Simulation summary

Within PET-OMAD-S+D3(BJ) (machine-learned potential), CdHgMg5S7 (space group R3m) is found to have a lowest zone-center optical phonon frequency (negative if imaginary) of 19.42 cm⁻¹. SrPb3Se4 (space group Cmmm) was studied in DFT (PBEsol), where its Voigt–Reuss–Hill shear modulus equals 27.77 GPa, its Hill-averaged Young's modulus equals 70.62 GPa, its VRH Poisson's ratio equals 0.272, its speed of sound (longitudinal, polycrystalline) equals 3.466 km/s and its isotropic aggregate VS equals 1.941 km/s. BaMgOPo (space group P63mc) (+3% biaxial strain in the (0001) plane) was studied in HSE06 hybrid DFT, where its calculated direct band gap equals 2.612 eV, its strain energy equals 12.85 meV/atom and its average in-plane stress (tensile positive) equals 2.331 GPa. Within EAM (force field), Co₇Cu (space group Fm3̄m, cubic) is found to have a bulk modulus of 172 GPa.